[DD-RSH-CAM] ordered Cd0.75Zn0.25O (Pmn2_1), O vacancy, site 4b at 0.23 0.68 0.6 (remark: further charges may be stable): (0/+2) level relative to the valence band maximum = 1.77 eV, (0/+2) level's depth below the conduction band minimum = 0.14 eV